Calculated properties

compound  symmetry  method  result
C22H18Cr2HgO10  P-1  r²SCAN+rVV10  electric field gradient V_zz at Cr -5.03 ×10²¹ V/m²; η of the EFG at Cr 0.95; magnitude of the Cr quadrupole coupling constant 18.2 MHz; highest NQR transition frequency for Cr 10.4 MHz
Cs3PbCd2F9  P-3m1  r2SCAN  calculated min. direct gap (incl. SOC) 4.66 eV
C11H12Br2N2Pd  P-1  r²SCAN+rVV10  per-atom electron population of the occupied C(2p) states 2.7; centre of gravity of the occupied C 2p states with respect to the top of the valence band -5.44 eV; per-atom electron population of the occupied Br(4p) states 5.5; centre of gravity of the occupied Br 4p states with respect to the top of the valence band -1.57 eV
C14H20N6O8S2Zn  P-1  r²SCAN+rVV10  electric field gradient V_zz at Zn -4.75 ×10²¹ V/m²; η of the EFG at Zn 0.53; magnitude of the Zn quadrupole coupling constant 14.0 MHz; highest NQR transition frequency for Zn 4.00 MHz; electric field gradient V_zz at S 21.5 ×10²¹ V/m²; η of the EFG at S 0.32